With HSE06, we obtain for monoclinic Ga3PAs2 (space group Cc, No. 9) a formation energy from the elements of -0.48 eV atom⁻¹.
With PET-OMAD-S (machine-learned potential), we obtain for the hexagonal YScPd(10-10) surface (space group P-62m, No. 189) (thickness t = 12.2 Å) a surface formation energy of 1.17 J/m^2.
Calculations on Si at the Al position (next to 6 Al, 3 Cu and 3 Ti) in trigonal Ti2CuAl (space group P3m1, No. 156) (substitution level 1/8) with PET-OMat-S (machine-learned potential) yield a substitutional energy of 0.01 eV.
With PBEsol, we obtain for a neutral Zn antisite on the Rh site (4-fold site) in tetragonal La2Rh3ZnGe4 (space group P-4m2, No. 115) (30-atom simulation cell, with respect to the elemental phases) a defect formation enthalpy ΔH_f of 0.26 eV.
Calculations on monoclinic Rb4Na2BiAs (space group C2/m, No. 12) with PBEsol yield a formation energy from the elements of -0.35 eV atom⁻¹.
With optB88-vdW, we obtain for I substituting for Te (site 3 of 4) in HgZn2SeTe2 (space group Cm) (25% I) a calculated electronic gap between occupied and empty levels of 0.000 eV.
With r2SCAN+rVV10, we obtain for the monoclinic Hf6N5(110) surface (space group C2/m, No. 12) (thickness t = 13.7 Å) a calculated VBM–CBM gap of 0.00 eV.
With PET-OMAD-S (machine-learned potential), we obtain for orthorhombic Sc2PtPdGa4 (space group Amm2, No. 38) a G_VRH of 49.52 GPa, a VRH-averaged elastic modulus E of 130.1 GPa, a Poisson's ratio (Voigt–Reuss–Hill average) of 0.314, a longitudinal sound velocity v_l (polycrystalline) of 4.655 km/s, a v_t (polycrystal) of 2.424 km/s and a Debye characteristic temperature from elastic data of 317.2 K.
With r2SCAN, we obtain for orthorhombic IrNi6Cu2Ag3 (space group Immm, No. 71) a magnetization M of 0.34 μ_B/atom.
With PET-OMat-S (machine-learned potential), we obtain for monoclinic CrFeCo2 (space group C2/m, No. 12) a v_t (polycrystal) of 3.614 km/s and a Debye characteristic temperature from elastic data of 523.0 K.
With PBEsol, we obtain for MgHgS2 (space group R-3m) (remark: without LO-TO splitting) a maximum zone-center phonon frequency (no LO-TO splitting) of 381 cm^-1.
Calculations on Pt at the Mo position in MoO3-II (25% Pt-doped) with r2SCAN+rVV10 yield a cell parameter a of 3.791 Å, a b of 3.772 Å, a unit-cell parameter c of 7.027 Å, a ⟨d_NN⟩ (dopant site, 4-fold coordination) of 1.917 Å and a change in average atomic volume of -1.723 %.
Calculations on the (010) surface of FeBi2HfO6 (space group P21/c) (6.0 Å film) with PBEsol yield a surface formation energy of 0.67 J/m^2.
With SevenNet-l3i5+D3(BJ) (machine-learned potential), we obtain for monoclinic LaSeO3F (space group P2_1/m, No. 11) a lowest Γ-point phonon frequency excluding acoustic modes (imaginary reported as negative) of 32.93 cm^-1.
Calculations on the cubic NaCaP(110) surface (space group F-43m, No. 216) (thickness t = 9.5 Å) with PET-OMat-S (machine-learned potential) yield a surface formation energy of 0.54 J/m^2.
With rev-vdW-DF2, we obtain for Au at the Hg position in monoclinic HgCN2 (space group P2_1/c, No. 14) (substitution level 1/8) (remark: doubtful) a total magnetization of the cell of 0.363 μ_B and a largest on-site spin moment of 0.079 μ_B.
With HISS, we obtain for the (10-11) surface of Sn4SbP2 (space group R-3m) (10.5 Å film) a calculated VBM–CBM gap of 0.00 eV.
Calculations on tetragonal CaFe2SiP (space group I4mm, No. 107) with r2SCAN yield a cell parameter a of 3.873 Å, a unit-cell parameter c of 9.726 Å, a density of 4.798 g/cm^3, an average nearest-neighbor distance ⟨d_NN⟩ of 2.374 Å and an average distance from Fe to its 4 nearest neighbors of 2.216 Å.
Calculations on La3Pd2Ge2 (space group Immm) with r2SCAN yield a density of states within about 0.4 eV of the Fermi energy of 0.716 states/eV per atom.
Calculations on tetragonal TaNbRu3Co3 (space group P-4m2, No. 115) with MACE-MPA-0 (machine-learned potential) yield an elastic stiffness coefficient c44 of 138.8 GPa and a Poisson's ratio (Voigt–Reuss–Hill average) of 0.325.
Calculations on Ge at the Bi position in rhombohedral BiInO3 (space group R3c, No. 161) (substitution level 1/8) with SOGGA (remark: doubtful: it includes the strain energy of another functional's geometry) yield a substitutional energy of 1.09 eV.
With PBEsol+DMFT, we obtain for monoclinic Ni8Cu3 (space group C2/m, No. 12) a largest local d moment surviving at long times in the paramagnet of 0.306 μ_B, a maximum instantaneous local moment of a d shell of 1.029 μ_B and a quasiparticle mass enhancement factor m*/m_b of 2.190.
With MS-PBEl, we obtain for cubic V3Al (space group Pm-3n, No. 223) a density of states within about 0.4 eV of the Fermi energy of 1.446 states/eV per atom.
When undoped MgTe (β, wurtzite, P63mc) is measured, the band gap is 3.49 eV (direct). Calculations on Be at the Mg position in wurtzite MgTe (4.17% Be-doped) with HSE06 yield a calculated width of the largest electronic gap close to E_F of 3.304 eV and a calculated electronic gap between occupied and empty levels of 3.304 eV.